Simulation summary

Q: What does r²SCAN+rVV10 give for a free-standing fluorite (Fm-3m) CeO2(110) slab with 8 cation layers (surface substitution 3 O → 2 N, coverage 1 per 42 Å² on each side) (remark: not checked against measurements)?
A: The interlayer separation Δz between cation planes 1 and 2 (plane 1 at the surface, two-face average) is 1.782 Å, the interlayer separation Δz between cation planes 2 and 3 (plane 1 at the surface, two-face average) is 1.908 Å, the interlayer separation Δz between cation planes 3 and 4 (plane 1 at the surface, two-face average) is 1.928 Å and the interlayer separation Δz between cation planes 4 and 5 (plane 1 at the surface, two-face average) is 1.912 Å.